With PET-OMAD-S (machine-learned potential), we obtain for ordered ZnGe0.5Si0.5Sb1.5P0.5 (space group P1, No. 1) a mean atomic volume of 25.2 Å³/atom.
With HSE, we obtain for Cu3Se2 (space group R32, No. 155) a calculated E_gap of 0.00 eV.
Calculations on Ti2VAu (space group Ama2) with r2SCAN+SOC yield a calculated E_gap of 0.00 eV.
With GGA-PBEsol, we obtain for CaZn3Se3Te (space group R3m, No. 160) a calculated E_gap of 0.69 eV.
With SevenNet-0 (machine-learned potential), we obtain for Eu4SeTe3 (space group R-3m) a B_0 of 33 GPa.
Calculations on CsVOBrCl3 (space group P1, No. 1) with GGA-PBEsol yield a B_0 of 8 GPa.
Calculations on ordered K0.5Na0.5ZrO3 (space group Cm, No. 8) with r2SCAN+D3(BJ) yield a direction-averaged optical dielectric constant of 3.568 and an isotropically averaged refractive index n(λ → ∞) of 1.889.
With r²SCAN, we obtain for Cs3VO4 (space group Imm2) (on the lattice of Tl3VO4) a ⟨d_NN⟩ of 2.083 Å and a mean distance between the Cs site and its first-shell neighbors of 2.827 Å.
Calculations on Mg2H2O3 (space group P-3m1, No. 164) (uniaxial strain ε = -3% along [11-20]) with rVV10 yield a mean atomic volume of 8.5 Å³/atom.
With optB88-vdW, we obtain for L12 Pt3Ni (space group Pm-3m) (+6.75% shear strain between [110] and [001]) an electronic DOS in a window of about ±0.2 eV centered on the Fermi energy of 1.632 states/eV per atom, an average Fermi velocity of 2.794 10⁵ m/s, a near-E_F spin polarization of -41.20 %, a maximum local spin moment of 0.689 μB and a shear stress of 6.453 GPa.
With r2SCAN+rVV10, we obtain for ZnSiSO2 (space group Pmc2_1, No. 26) (pressurized to 4 GPa) (remark: without LO-TO splitting) an ω_max(Γ) of 846 cm⁻¹.
Calculations on In2GaAsSb2 (space group P-4m2, No. 115) (pressurized to 2 GPa) with HSE yield a calculated direct band gap of 0.406 eV.